When the hydrogen-hydrogen pair (H<sub>i</sub>–H<sub>i</sub>) in cubic Y<sub>2</sub>O<sub>3</sub> (charge +1, spin 1/2, about C1 symmetry, nucleus: H with 1 O at 0.99 Å and 3 Y at 2.33 to 2.68 Å, part of the defect, 4.67 Å from the atom with the most spin) is calculated with HSE06 hybrid DFT (remark: this charge is never the stable one), the ¹H A-tensor principal component of least magnitude is -0.63 MHz, the intermediate-magnitude principal value of the ¹H hyperfine tensor is -0.93 MHz and the largest-magnitude principal value of the ¹H hyperfine tensor is 1.36 MHz. We ran HSE06 hybrid DFT on the gallium-hydrogen pair (Ga<sub>Ti</sub>–H<sub>i</sub>) in rutile TiO<sub>2</sub> (charge -1, spin 1/2, about C1 symmetry, nucleus: H with 1 O at 0.98 Å, part of the defect, 5.62 Å from the atom with the most spin) and found that its ¹H A-tensor principal component of least magnitude is -0.31 MHz, its intermediate-magnitude principal value of the ¹H hyperfine tensor is -0.43 MHz and its largest-magnitude principal value of the ¹H hyperfine tensor is 0.74 MHz. When the silicon-hydrogen pair (Si<sub>Hf</sub>–H<sub>i</sub>) in HfSiO<sub>4</sub> (I4<sub>1</sub>/amd) (charge +2, spin 1/2, about C1 symmetry, nucleus: H with 1 O at 0.98 Å, part of the defect, 2.79 Å from the atom with the most spin) is calculated with HSE06 hybrid DFT, the ¹H A-tensor principal component of least magnitude is -1.87 MHz, the intermediate-magnitude principal value of the ¹H hyperfine tensor is -3.36 MHz and the largest-magnitude principal value of the ¹H hyperfine tensor is 5.48 MHz.